Computed values

[PBEsol] Sr2HfRuO6 (No. 87) (remark: doubtful: it includes the strain energy of another functional's geometry): energy of mixing ΔE_mix (reference states: SrRuO3 and SrHfO3, both in space group I4/mcm) = -5.809 meV per atom